{"compound": "Hf3InN4", "space_group": "Pm-3m", "system": "phosphorus at the nitrogen position (next to 6 Hf), 1 in 16", "method": "GGA-PBE", "average DOS within approximately ±0.4 eV of the Fermi level [states/eV per atom]": 0.284}
{"compound": "InAl3C3", "space_group": "P-6m2", "system": "arsenic at the carbon position (4-fold site), 1 in 12", "method": "SCAN", "average DOS within approximately ±0.4 eV of the Fermi level [states/eV per atom]": 0.209}
{"compound": "Ti4C3N", "space_group": "Pm-3m", "system": "neutral N vacancy, 32-atom cell", "method": "r2SCAN meta-GGA", "average DOS within approximately ±0.4 eV of the Fermi level [states/eV per atom]": 0.249}
{"compound": "Bi2Te3 (dibismuth tritelluride)", "space_group": "R-3m", "system": "sheet, 2 layers", "method": "DFT-LDA", "electron affinity [eV]": 4.76, "measured": "Bi2Te3 (R-3m): electron affinity 5.2 eV"}
{"compound": "AuAg", "space_group": "R-3m", "system": "(10-10) surface, 6.8 Å film", "method": "revPBE", "remark": "doubtful: it includes the strain energy of another functional's geometry", "surface energy σ [J m-2]": 0.68}
{"compound": "TiTaRu2", "space_group": "P4/mmm", "method": "PET-OMat-S (machine-learned potential)", "compression modulus [GPa]": 225}
{"compound": "InGa3P4", "space_group": "P3m1", "system": "(11-20) surface, 5.9 Å film", "method": "HSE06@PBE", "ionization energy [eV]": 6.02}
{"compound": "Be3ZnS2Te2", "space_group": "R3m", "method": "PET-OMat-S+D3(BJ) (machine-learned potential)", "VRH shear modulus G [GPa]": 42.44, "E_Hill [GPa]": 106.3, "elastic constant C11 [GPa]": 132.8, "elastic constant C12 [GPa]": 44.09, "elastic constant C13 [GPa]": 34.20, "elastic constant C33 [GPa]": 154.8}